diamond-cubic germanium, As_Ge-Bi_Ge pair, total spin moment of 0 μB in the +2 charge state and 1 μB in the +1 charge state; DD-r²SCAN + one-dimensional multiphonon theory with HSE06 coupling (remark: one charge is never the lowest (negative U); the pair isn't bound at some charges; other routes probably dominate; such values missed their lab check badly, and real capture can be far faster); hole-capture cross section of the +1 charge state at 300 K, direct multiphonon process 8.8e-18 cm²